Simulation summary

Compound	Space group	Theory	Computed band-gap energy [eV]
BiAuH2F2	R3m	PBE+D3	0.00
SnZnO₂	P4mm, No. 99	HSE06@PBE	2.21